Ca6Mg5Sn (space group Cmmm)
functional: r²SCAN
density of states at the Fermi level: 0.61 per eV per atom